Calculated properties

Q: What does r²SCAN+rVV10 give for a Rh_Au center in TiAu₂ (I4/mmm) (1 out of 18)?
A: The density of states within about 0.4 eV of the Fermi level is 0.501 states/eV per atom, the spin polarisation near the Fermi level is 23.72 %, the net spin moment of the cell is 2.525 μB and the largest spin moment on one atom is 0.508 μB.

Experimentally, Al2S3 (wurtzite) has a band gap of 4.1 eV (298 K).
Q: What does HSE06 give for Al₂S₃ (I4₁md)?
A: The calculated band gap is 4.26 eV.

Task: estimate the PBEsol result for the (110) facet of Cu₂HfSe₂Te (C2/m) (7.7 Å slab).
Answer: ionization potential 5.31 eV

Task: estimate the PBEsol result for the (010) facet of EuH₂ (Pnma) (7.3 Å slab).
Answer: magnetic moment 2.33 μB/atom

Task: estimate the r²SCAN+D3(BJ) result for a neutral Sbᵢ center in Sb₄Se₃ (R-3m) (supercell size: 28 atoms).
Answer: largest shift of a host atom 1.046 Å

Task: estimate the r2SCAN result for Pt substituting for Co in UCo (I213) (1 in 16).
Answer: substitution energy -0.58 eV

Q: What does v2-sregTM give for a neutral Ru-on-Ti antisite (next to 4 Mo and 4 Ru) in Ti4MoRu3 (P4/mmm) (32-atom cell)?
A: The density of states within about 0.4 eV of the Fermi level is 0.511 states/eV per atom.

As measured, Si (Cmcm) has a band gap of 1.3 eV (orthorhombic o-Si24 (CAS zeolite type), quasidirect, approximate).
Q: What does HISS give for open-framework Si (Si24)?
A: The calculated widest gap near the Fermi level is 1.277 eV and the calculated gap between filled and empty levels is 1.277 eV.

Task: estimate the LDA result for Ca substituting for Y (site 1 of 3) in Y3Sc2In2N7 (R3m) (1 in 9).
Answer: calculated widest gap near the Fermi level 0.942 eV and calculated gap between filled and empty levels 0.000 eV

Q: What does HSE12s+SOC give for Mg₂Au₃Ag₄ (C2/m)?
A: The calculated band gap is 0.00 eV.

Q: What does HSE06 give for Sn substituting for Fe in LiFeW2O8 (C2/c) (1 in 4) (remark: not the ground state)?
A: The calculated widest gap near the Fermi level is 2.607 eV, the calculated gap between filled and empty levels is 0.136 eV, the net spin moment of the cell is 14 μB and the largest spin moment on one atom is 4.203 μB.

Q: What does HISS+SOC give for the (11-20) facet of TiTaZnC (R3m) (4.6 Å slab) (remark: doubtful: it includes the strain energy of another functional's geometry)?
A: The surface energy is 2.68 J/m2.

Q: What does HSE06+D3(BJ) give for Ti₂SbTe₂ (R-3m)?
A: The calculated band gap is 0.00 eV.

Task: estimate the MACE-MPA-0 (machine-learned potential) result for Ti3TaMn2 (P4/mmm).
Answer: formation energy -0.18 eV/atom

Q: What does r2SCAN give for the (110) facet of CoPt₃Cu₂ (Pmm2) (4.3 Å slab)?
A: The magnetic moment is 0.52 μB/atom.

Task: estimate the HSE06 result for SrPtPoO₆ (P312).
Answer: calculated smallest direct gap 2.984 eV

Task: estimate the PET-OMat-S (machine-learned potential) result for La₆RhTe₂ (P-62m).
Answer: elastic constant C44 27.98 GPa and Poisson's ratio (Hill average) 0.273

Task: estimate the PBEsol result for the (001) facet of orthorhombic YFeO₃ (Pnma) (5.1 Å slab).
Answer: surface energy 1.17 J/m2

Q: What does HSE06 give for the (311) facet of Cu3Au-type TaIr₃ (7.0 Å slab)?
A: The calculated band gap is 0.00 eV.

Q: What does HSE06 give for a neutral Sc vacancy (next to 3 As and 3 S) in Sc6As3SeS2 (C2/m) (36-atom cell)?
A: The density of states within about 0.4 eV of the Fermi level is 0.260 states/eV per atom.

Task: estimate the TASK result for a sheet of BiSe₂ (C2/m) (thickness 1 layer).
Answer: calculated band gap 2.04 eV

Task: estimate the r2SCAN result for Sc₄Pt₂PdCu (R-3m).
Answer: density of states within about 0.4 eV of the Fermi level 0.599 states/eV per atom

Task: estimate the PET-OMat-S (machine-learned potential) result for BaMgSnAs₂ (Cmc2₁).
Answer: volume 29.2 Å³/atom

Q: What does HSE06 give for the (10-10) surface of Ca3AuIn3Ge2 (P-62m) (6.3 Å film)?
A: The density of states within about 0.2 eV of the Fermi level is 0.589 states/eV per atom.